Sb4SeTe5 [C2/m] by PBE+D3(BJ) (remark: without LO-TO splitting) -> highest phonon wavenumber at q = 0 (without LO–TO splitting) 174 cm-1
Pt2Si [Fm-3m] by DFT-r2SCAN (remark: without LO-TO splitting) -> highest phonon wavenumber at q = 0 (without LO–TO splitting) 328 cm-1